DFT results

[RS-DDH] monoclinic SrZrP2O8 (#12): computed band gap Eg = 7.56 eV
[r²SCAN] trigonal SrCaNBr (#164): crystallographic density Dx = 4.109 g cm⁻³, average distance from each atom to its closest neighbor = 2.683 Å, unit-cell edge length a = 3.809 Å, cell length c = 14.25 Å, average nearest-neighbor distance at the 6-coordinate Br site = 3.174 Å
[PBEsol] hexagonal RbZnAs (#187): bulk modulus K = 34 GPa
[SevenNet-l3i5 (machine-learned potential)] trigonal YTlGeI6 (#149): second-order elastic constant C44 = 4.82 GPa, Poisson's ratio from the Hill-averaged bulk and shear moduli = 0.326, polycrystalline P-wave velocity = 1.963 km s⁻¹, transverse sound velocity vt of the polycrystalline aggregate = 0.997 km s⁻¹, ΘD (elastic) = 93.08 K
[SCAN] tetragonal BeSnSb2 (#122): enthalpy of formation = 0.01 eV/atom
[PBEsol+DMFT] tetragonal Cu2CrS4 (#121): maximum dynamically screened moment of a d shell in the paramagnetic state = 0.074 Bohr magnetons, maximum equal-time d-shell moment = 1.846 Bohr magnetons
[TPSS] rhombohedral Hf2CAs (#160): density of states N(E) averaged over approximately EF ± 0.2 eV = 0.592 states/eV per atom, mean Fermi speed = 4.054 10⁵ m/s
[OFR2] orthorhombic LuTi2Al3Ga (#42): enthalpy of formation = -0.47 eV/atom
[MACE-MPA-0 (machine-learned potential)] La4ZrPb3O4 (I4mm): cell volume per atom = 23.8 Å^3/atom
[HSE06] tetragonal PdNi2Al (#123): density of states N(E) averaged over approximately EF ± 0.2 eV = 0.235 states/eV per atom, DOS spin polarization near EF = 7.12 %, shear modulus (VRH average) = 64.11 GPa, E_VRH = 169.0 GPa, second-order elastic constant C11 = 224.5 GPa, second-order elastic constant C12 = 182.4 GPa
[HSE06] rhombohedral Ti2CSb (#166) (remark: doubtful: it includes the strain energy of another functional's geometry): enthalpy of formation = -0.75 eV/atom
[HSE06] tetragonal Pd2Ag2Al (#139), +3% shear, axes [100] and [001]: density of states N(E) averaged over approximately EF ± 0.2 eV = 0.216 states/eV per atom, strain-induced change in total energy = 2.547 meV per atom, σ_shear = 1.729 GPa
[r2SCAN+D3(BJ)] monoclinic Ca2CdIBr5 (#8), under uniaxial strain of +2.4% in the [010] direction: computed minimum direct band gap = 3.443 eV
[TASK] alpha-WSnO4, ε_biax = +2.25% in the (100) plane, all other strains zero (remark: doubtful: the cell may not be fully relaxed): computed band gap Eg = 2.42 eV; vs measured: unstrained WSnO4 (α, Pnna): band gap 1.7 eV (approximate)
[HSE06] palmierite-type Ba3Nb2O8, -1% biaxial strain parallel to (10-10): computed minimum direct band gap = 6.259 eV
[HSE06] trigonal AlB2N3 (#156): computed minimum direct band gap = 5.725 eV